{"compound": "ordered Cd0.75Zn0.25O", "space_group": "#215", "system": "under biaxial strain of +1% in the (110) plane", "method": "WC", "average volume per atom [Å3/atom]": 15.2}